Q: What does DFT-PBEsol give for Ag2 Al1 Cl6 Fe1 I2 (P1) (spins alternating (010) planes)?
A: The largest local spin magnetic moment μ_spin is 3.563 μ_B and the energy difference E − E(FM start) is -11.64 meV per Fe atom.